DFT results

We ran r2SCAN+rVV10 on Ir_1 on clean RuAl(110) (remark: this method missed its lab check on metal adatoms; the program warned about an electronic state; the slab's magnetism may be an artefact) and found that its E_b of the adatom relative to the free atom (negative = bound) is -6.061 eV.
When substitutional phosphorus on the silicon site (P_Si) in sinoite (disilicon dinitride oxide) is calculated with HSE06 (remark: the host's gap may be too narrow; this method missed its lab check), the trap level E_t − E_v (+1/-1) is 4.68 eV and the trap depth E_c − E_t (+1/-1) is 1.91 eV.
We ran r2SCAN on interstitial boron (B_i) in cubic diamond (carbon) (charge-neutral, 1 unpaired spin) and found that its interatomic separation r(B-C) for the 2 C atoms closest to B is 1.57 Å, its force constant k of the B–C stretch (2 nearest C atoms) is 16.8 eV/Å², its distance between B and its 3rd closest C neighbor is 1.59 Å, its B–C stretching force constant for the 3rd nearest C atom is 14.0 eV/Å², its interatomic distance r(B–C) to the 4th closest C atom is 1.65 Å and its bond-stretching force constant k between B and its 4th closest C atom is 8.0 eV/Å².
When an isolated neutral Zn–Bi atom pair (collision treated classically, repulsive wall only, lowest state found, as a function of relative translational energy) is calculated with scalar-relativistic r2SCAN (remark: not checked against measurements), the transport cross-section σ_tr at E = 100 eV is 4.82 Å², the transport cross-section σ_tr at E = 300 eV is 3.14 Å², the transport cross-section σ_tr at E = 1000 eV is 1.78 Å² and the transport cross-section σ_tr at E = 3000 eV is 0.984 Å².
When polar orthorhombic (Pca21) Hf0.25Zr0.75O2 with Ce on 3.12% of the cation sites (relaxed lattice parameters and positions (zero stress), one Zr24Hf7CeO64 SQS, no configurational averaging) is calculated with r2SCAN+rVV10, the ρ is 7.035 g/cm^3 and the effective polar phonon frequency is 304 cm-1.
We ran harmonic transition-state theory on optB88-vdW//rev-vdW-DF2 on CH2CH(a) → CH2C(a) + H(a) on the Ru(10-15) facet (remark: the same calculation in rev-vdW-DF2 missed its lab check on barriers) and found that its 200 °C forward rate constant, log10(k/s⁻¹) is 10.9, its 300 °C forward rate constant, log10(k/s⁻¹) is 11.4, its 400 °C forward rate constant, log10(k/s⁻¹) is 11.7 and its log10 of the reverse rate constant in s⁻¹ at 300 °C, per site at unit coverages is 4.6.
We ran HSE06 on Cu on Al's site in YAl3N4 [Cm] (an ordered alloy, on the 2a site with 4 N neighbours at a mean 1.96 Å) (remark: this method missed its lab check) and found that its lowest stable defect charge state is -2 e.
When the etch step *Hf + *OH + HI(g) → *Hf-I + H2O(g) (HI turning OH into H2O) on aminated monoclinic HfO2(001), with 3.8 bridging NH2 and 3.8 bridging OH per nm² (A = 1.06 nm² per surface cell) is calculated with HSE06-D3(BJ)//r2SCAN+rVV10 (remark: not checked against measurements; other bonds change too; the surface is metastable, as it has a lower form), the energy barrier of the back reaction from the adsorbed products is 1.41 eV and the max_(i<j) (E_j − E_i) along the reaction path, including desorption is 2.23 eV.
When a Si atom (bonded to 3 Si at 2.34 to 2.54 Å; 2.4 Å from the defect's centre; 1.1 Å into the Si from the interface) at an N vacancy (charge 0; spin moment 1 μB; 1.0 Å into the amorphous Si4O5N2 from the interface) in a stack of Si(001)–Si4O5N2 interface is calculated with HSE06 (remark: one small model of the interface; atoms move off their sites), the Si IAO charge (ground state) is -0.10 e.
When the reaction Cu* + 2 HCl(g) + 2 N2H4(g) → CuCl2(N2H4)2(g) + H2(g) at the added Cu atom (originally bonded to 3 Cu) on Cu(111) with an adatom (1.37 nm² cell) is calculated with RPBE//r2SCAN+rVV10 (remark: not checked against measurements), the energy change of the overall reaction per etched atom is -1.35 eV.
When wurtzite Ga0.75Sc0.25N with La on 8.33% of the cation sites (stress-free, one quasi-random Ga32Sc12La4N48 cell, lowest unconstrained path found for polarization reversal in 48 formula units) is calculated with LDA (remark: not checked against measurements), the barrier height for polarization switching is 74.0 meV per formula unit.
We ran PBEsol + Boltzmann transport with a constant relaxation time on TlMo6Se8 [R-3] (r2SCAN structure) (remark: the same calculation in r2SCAN missed its lab check on Hall coefficients for a constant mean free path; a component's sign depends on the scattering that is assumed) and found that its ordinary Hall effect (OHE) coefficient in a weak a-axis magnetic field at 295 K (negative for electrons) is 2.25 ×10⁻¹⁰ m³/C, its normal Hall coefficient at 295 K in a weak magnetic field parallel to c (negative for n-type conduction) is 1.11 ×10⁻¹⁰ m³/C and its low-field ordinary Hall constant at 295 K, averaged over field directions (positive if hole-like) is 1.87 ×10⁻¹⁰ m³/C.
When gaseous Zn(NEt2)2 (name: bis(diethylamido)zinc) is calculated with r2SCAN-D4//ωB97X-D3(BJ) (remark: not checked against measurements; the ion is at best metastable), the adiabatic electron affinity (EA_a) is -0.13 eV and the negative-ion vertical detachment energy is 1.08 eV.
When substitutional platinum on the titanium site (Pt_Ti) in titanium nitride [Fm-3m] is calculated with RPBE on r2SCAN geometries (remark: not checked against measurements), the Pt impurity formation energy, referenced to bulk Pt and bulk Ti is 6.99 eV.
When loss of one I atom from adsorbed SiFI to the surface, forming SiF* and I*, on Si-terminated NiSi2(111) is calculated with harmonic transition-state theory on r2SCAN+rVV10//rev-vdW-DF2 (remark: the same calculation in rev-vdW-DF2 missed its lab check on barriers; no saddle, as the path falls straight to the products), the 200 °C forward rate constant, log10(k/s⁻¹) is 13.0, the 300 °C forward rate constant, log10(k/s⁻¹) is 13.0, the 400 °C forward rate constant, log10(k/s⁻¹) is 12.9 and the log10 of the reverse rate constant in s⁻¹ at 300 °C, per site at unit coverages is 10.9.
We ran ωB97M-V//ωB97X-D3(BJ) on gaseous Si(SiH3) (name: (silyl)silicon) and found that its multiplicity of the electronic ground state is 2.
We ran optB88-vdW//rev-vdW-DF2 on the reaction cyclo[CCHCHCHCHCH]* → CHCHCHCHCHC* on Ni(111) (remark: the same calculation in rev-vdW-DF2 missed its lab check) and found that its forward activation barrier from the adsorbed reactant is 0.72 eV.
We ran binary-encounter-Bethe (BEB) theory on Hartree-Fock orbitals with an ωB97M-V threshold on gaseous GaCpMe2 (name: (cyclopentadienyl)dimethylgallium) (remark: not checked against measurements) and found that its total electron-impact ionization cross section at the peak is 20.0 Å² and its electron energy E_max at peak ionization cross section is 72 eV.
We ran PBE0-D3(BJ)//ωB97X-D3(BJ) on the gas-phase dissociative ionization e⁻ + ReOF3 → ReOF2⁺ + F + 2 e⁻ (remark: not checked against measurements; a ground state's spin is unsure) and found that its thermodynamic threshold energy at 0 K is 13.63 eV.
When a nickel antisite on the aluminum site (Ni_Al) in nickel monoaluminide [Pm-3m] is calculated with r2SCAN + dilute-defect thermodynamics with r2SCAN vibrations (remark: not checked against measurements), the log10 c_eq (per lattice site) at 400 °C, stoichiometric composition is -5.7, the base-10 logarithm of the equilibrium number of defects per lattice site at 400 °C in off-stoichiometric material with 0.2 at.% excess aluminum is -11.8 and the base-10 logarithm of the equilibrium number of defects per lattice site at 400 °C in off-stoichiometric material with 0.2 at.% excess nickel is -2.7.
We ran HISS + one-dimensional multiphonon theory with HSE06 coupling on interstitial nitrogen (N_i) in zinc oxide (spin state with total moment 2 μB for defect charge +1 and 1 μB for defect charge 0) (remark: such values missed their lab check badly, and real capture can be far faster) and found that its direct nonradiative multiphonon hole capture cross section at T = 300 K, initial charge state 0 is 1.7e-19 cm².
We ran r2SCAN on host Al-O bond close to the interface of an amorphous Al2O3 film on amorphous In3GaZn2O8 (2.8 Å into the amorphous Al2O3 from interface 2, total charge 0, reaction: among the atoms of Al-O + HF, a step that breaks O-Al, Al-O, Al-O and O-H and forms Al-O, Al-O and O-H) (remark: one path at one site in one model; a more direct path may be much lower; an end point may not be fully relaxed; more than one step, with one saddle converged; only H's modes are counted; not checked against measurements) and found that its ZPE correction to the forward barrier (H) is -0.057 eV, its zero-point energy correction to the forward activation energy, with deuterium is -0.041 eV, its zero-point correction to the reverse barrier with hydrogen is -0.067 eV, its zero-point correction to the reverse barrier with deuterium is -0.048 eV, its zero-point energy of the products minus that of the reactants, with hydrogen is 0.010 eV and its reaction ZPE change, products minus reactants, with D is 0.007 eV.
When an isolated pair of neutral S and Tc atoms (lowest electronic state found, positive if the Tc end is positive) is calculated with scalar-relativistic r2SCAN, the permanent dipole moment (PDM) at R = 2 Å is 3.69 D.
We ran r2SCAN-D4//ωB97X-D3(BJ) on the product-complex minimum on the gas-phase potential energy surface for the protolysis PtCl2(CO)2 + HCOOH → Pt(HCOO)Cl(CO)2 + HCl (S = 0) (remark: not checked against measurements) and found that its ΔH_298 with respect to the isolated reactants is 7.8 kJ mol⁻¹.
We ran r2SCAN on chlorine incorporated in place of oxygen in the amorphous Ga2O3 network (O site, pre-defect bonds to Ga of 1.79/1.86/1.98 Å, E_F = E_C, vs. ½Cl2 and ½O2) (remark: a learned potential made the glass; not checked against measurements; one site in one model) and found that its energy of formation for charge state +1 is 3.38 eV.
When Ge–Si bond cleavage in Ge(SiH3)F2-SiH3 (a cluster model of SiGe) by OH⁻ in aqueous solution (1 M etchant, 3 more waters treated explicitly, associative channel) is calculated with PBE0-D3(BJ)/SMD//B3LYP-D4 (remark: this method missed its lab check; the change with temperature is unreliable; ωB97M-V's barriers for Ge and SiGe are far above those from measured etch rates), the log10 of the pseudo-first-order Eyring rate constant per bond in s⁻¹ at 80 °C and 1 mol/L etchant is -3.1.
We ran CCSD(T)//PBE0-D3(BJ) on the gas-phase reaction [ScEt3]2 → 2 ScEt3 (remark: not checked against measurements) and found that its dissociation enthalpy ΔH at 298 K is 212.5 kJ mol⁻¹.
We ran r2SCAN with HSE06 band edges on substitutional copper on the titanium site (Cu_Ti) in tetragonal lead titanate (remark: less sure for a partly filled d or f shell; the host's gap is unsure; this method missed its lab check) and found that its trap level E_t − E_v (-1/-2) is 0.69 eV, its trap depth E_c − E_t (-1/-2) is 2.37 eV, its trap level E_t − E_v (-2/-3) is 2.08 eV and its trap depth E_c − E_t (-2/-3) is 0.97 eV.
We ran binary-encounter-Bethe (BEB) theory on Hartree-Fock orbitals with an ωB97M-V threshold on gaseous SbH2(iPr) (name: dihydrido(isopropyl)antimony) (remark: not checked against measurements) and found that its total electron impact ionisation cross-section at 10 eV is 0.320 Å², its total electron impact ionisation cross-section at 12 eV is 0.982 Å², its total electron impact ionisation cross-section at 15 eV is 2.58 Å², its total electron impact ionisation cross-section at 20 eV is 5.75 Å², its total electron impact ionisation cross-section at 30 eV is 10.1 Å² and its total electron impact ionisation cross-section at 50 eV is 13.2 Å².
When an In atom (bonded to 5 O; 3.28 Å from the defect) at interstitial H (charge -1; as H on metal; nearest metals In at 1.9 Å, In at 1.9 Å, Zn at 2.7 Å, In at 3.2 Å and In at 3.3 Å) in amorphous 3:2:1 indium-gallium-zinc oxide is calculated with HSE06 on r2SCAN geometries (remark: such values missed their lab check, which had only other elements; a learned potential made the glass; usually not the lowest form at this charge), the ¹¹⁵In quadrupolar coupling constant C_Q is -105 MHz.
When a C atom (in C8H8O2Ru; bonded to H, 2 C and Ru; C-C 1.43 to 1.52 Å, C-Ru 2.25 Å; one of 2 alike) of the adsorbed product of the step Ru(chd)(CO)3 → Ru(chd)(CO)2* + CO (chd = 1,3-cyclohexadiene) on hydroxylated α-Al2O3(0001) slab carrying 15.3 bridging OH groups per square nanometer of surface (surface coverage 0.73 nm⁻²) is calculated with r2SCAN ΔSCF on r2SCAN+rVV10 geometries (remark: its lab check passed, but had no case like this; the product may have lower forms), the C 1s XPS peak position on a binding-energy scale zeroed at the adsorbate-free surface's vacuum level and calibrated with one measured line is 288.51 eV.
When the reaction [C2H3O2]* + Mo(CO)6 → [C2H3O2]Mo(CO)5* + CO at a full inhibitor layer of acetic acid (bound by AcOH → C2H3O2* + ½ H2; 7.4 per nm²), less one molecule per cell, on bare W(110) (1.48 nm² cell, gas at 10 Pa) is calculated with transition-state theory on r2SCAN+rVV10 (remark: not checked against measurements; a lower path may exist; with estimated vibrations), the Arrhenius activation energy at 250 °C, relative to the adsorbed state is 1.96 eV, the base-10 logarithm of the Arrhenius A factor for reaction from the adsorbed precursor state in s⁻¹ at 250 °C is 10.0, the decadic logarithm of the rate coefficient in s⁻¹ for reaction out of the adsorbed state at 250 °C is -8.9, the log10 of the backward rate constant (s⁻¹) at 250 °C is 3.8 and the log10 of the reaction probability per impingement at T = 250 °C is -22.9.